Calculated properties

Rb2Sc2Bi2S [I4/mmm] by rVV10 => formation energy from the elements -1.00 eV/atom
BeCu₂SnS₄ [I4̄2m, no. 121] by r2SCAN => formation energy from the elements -0.62 eV/atom
FeCo6Ge [P-6m2] by PBEsol => formation energy from the elements -0.04 eV/atom
Sc₅FeAg₄ [P4/mmm, no. 123] by optB86b-vdW (remark: doubtful: it includes the strain energy of another functional's geometry) => formation energy from the elements -0.27 eV/atom